First-principles data

With r²SCAN, we obtain for AgCuZrSe3 (P21/m) a centroid of the occupied Se 4p PDOS (E_VBM = 0) of -3.42 eV. Calculations on Y2Te2Se (Ibam) with r2SCAN+rVV10 yield a centroid of the occupied Se 4p PDOS (E_VBM = 0) of -3.02 eV. With r2SCAN+rVV10, we obtain for Cu3InTiTe4 (P21/m) a centroid of the occupied Ti 3d PDOS (E_VBM = 0) of -2.09 eV, a 5s orbital population per Te atom (occupied states) of 1.8, a centroid of the occupied Te 5s PDOS (E_VBM = 0) of -11.53 eV, a 5p orbital population per Te atom (occupied states) of 4.5 and a centroid of the occupied Te 5p PDOS (E_VBM = 0) of -3.08 eV. With r2SCAN+rVV10, we obtain for TlAuZrTe3 (P21/m) a centroid of the occupied Zr 4d PDOS (E_VBM = 0) of -2.94 eV, a 5s orbital population per Te atom (occupied states) of 1.8, a centroid of the occupied Te 5s PDOS (E_VBM = 0) of -11.54 eV, a 5p orbital population per Te atom (occupied states) of 4.4 and a centroid of the occupied Te 5p PDOS (E_VBM = 0) of -2.93 eV. Calculations on Fr2RbTlBr6 (Fm-3m) with r2SCAN+rVV10 yield a centroid of the occupied Br 4p PDOS (E_VBM = 0) of -0.80 eV. With r2SCAN+rVV10, we obtain for LiBaPuTe3 (Cmcm) a centroid of the occupied Te 5s PDOS (E_VBM = 0) of -10.29 eV, a 5p orbital population per Te atom (occupied states) of 4.8 and a centroid of the occupied Te 5p PDOS (E_VBM = 0) of -1.92 eV. With r2SCAN+rVV10, we obtain for Rb2TeS2 (Cmc21) a centroid of the occupied S 3p PDOS (E_VBM = 0) of -2.17 eV. With r2SCAN+rVV10, we obtain for K3Tl2AgCl6 (C2/m) a centroid of the occupied Ag 4d PDOS (E_VBM = 0) of -1.23 eV, a 3p orbital population per Cl atom (occupied states) of 5.6 and a centroid of the occupied Cl 3p PDOS (E_VBM = 0) of -1.85 eV. Calculations on KTl2CdBr5 (Cmc21) with r2SCAN+rVV10 yield a centroid of the occupied Cd 4d PDOS (E_VBM = 0) of -7.64 eV, a 4p orbital population per Br atom (occupied states) of 5.5 and a centroid of the occupied Br 4p PDOS (E_VBM = 0) of -1.71 eV. Calculations on RbCaPuBr6 (P-31c) with r2SCAN+U yield a centroid of the occupied Br 4p PDOS (E_VBM = 0) of -1.96 eV. Calculations on RbIn2CrBr6 (P21/c) with r2SCAN+U+rVV10 yield a centroid of the occupied Cr 3d PDOS (E_VBM = 0) of -3.02 eV, a 4p orbital population per Br atom (occupied states) of 5.4 and a centroid of the occupied Br 4p PDOS (E_VBM = 0) of -2.59 eV. Calculations on CsBeInI4 (P21/m) with r2SCAN+rVV10 yield a centroid of the occupied I 5p PDOS (E_VBM = 0) of -2.02 eV.